First-principles data

Within LDA, the (0001) surface of Cu2Al3 (space group P-3m1) (15.0 Å film) is found to have a work function φ of 4.41 eV.
A Sb_Te^0 center (site 2 of 4) in BiSb3Se2Te4 (space group #8) (30-atom supercell, elemental reference states) was studied in PBE+D3(BJ), where its defect formation energy equals 0.87 eV.
Within PET-MAD-S 1.6 (machine-learned potential), C6Hf5Sn (space group #189) is found to have an average volume per atom of 15.0 Å^3/atom.
As measured, CdS (F-43m) has a band gap of 2.4 eV (zincblende, 300 K, direct). Within PBEsol, cubic cadmium sulfide (space group #216) is found to have a computed largest gap near EF of 1.008 eV and a computed HOMO-LUMO energy gap ΔEHL of 1.008 eV.
Within HSE06@PBE, W3MoSe8 (space group P-6m2) is found to have a computed largest gap near EF of 1.349 eV and a computed HOMO-LUMO energy gap ΔEHL of 1.349 eV.
Within r2SCAN+D3(BJ), a Si_Al center in AlAs3GaIn (space group #156) (dopant: Si, 25%) (remark: doubtful) is found to have a total magnetization of the cell of 0.444 μB and a maximum local spin moment of 0.073 μB.
The (010) surface of Ti5CN4 (space group Immm) (4.3 Å film) was studied in PET-OMat-S (machine-learned potential), where its surface energy γ equals 1.31 J/m2.
The (0001) surface plane of hcp lanthanum (15.2 Å slab) was studied in r2SCAN+D3(BJ) (remark: doubtful: it includes the strain energy of another functional's geometry), where its surface energy γ equals 0.94 J/m2.